Calculated properties

## Ba2LuPO6 [Fm-3m], +1.6% biaxial strain in the (001) plane
GGA-PBEsol results
low-frequency dielectric constant: 24.3